First-principles data

RPBE//r²SCAN+rVV10 predicts that the reaction Zr(dmae)2* + F* + Hdmae(g) → Zr(dmae)3* + HF(g) (dmae = 2-dimethylaminoethoxide) at a top Zr atom (originally bonded to 6 F) on β-phase ZrF4(100) (1.54 nm² cell) (remark: not checked against measurements; a state may be metastable) has a reaction energy of the ligand's uptake of 2.14 eV. rev-vdW-DF2//r²SCAN+rVV10 predicts that the reaction Ga* + Cl* + HNMe2(g) → Ga(NMe2)* + HCl(g) at a top Ga atom (originally bonded to 3 N and 2 Cl) on GaN(0001) with three Cl for every four top Ga atoms (1.05 nm² cell) (remark: not checked against measurements; the polar slab has an unscreened field) has a reaction energy of the ligand's uptake of 1.23 eV. ωB97M-V//r²SCAN+rVV10 gives the reaction YCl3(NH3)* + NH3(g) → YCl3(NH3)2* at a top Y atom (originally bonded to 5 O) on Y2O3 (bixbyite), (111) surface, no adsorbates (1.94 nm² cell) (remark: not checked against measurements; a state may be metastable) a reaction energy of the ligand's uptake of -0.45 eV.